DFT results

| formula | case | theory | remark | change in VBM energy due to doping, with the host atom cores as reference [eV] | VBM spectral weight [%] | Na character at the top of the valence band [%] | dopant-induced CB edge shift (host-core reference) [eV] | unfolded spectral weight of the conduction band minimum [%] | sodium character of the conduction band edge [%] |
|---|---|---|---|---|---|---|---|---|---|
| ZnTe (space group F-43m) doped with 5.6×10²⁰ cm⁻³ Na occupying 3.12% of the Zn sublattice | periodic array of neutral dopants, at the undoped r2SCAN+rVV10 lattice, no spin-orbit coupling | LAK on r2SCAN geometries | not checked against measurements | 0.070 | 95 | 0.1 | 0.050 | 90 | 0.0 |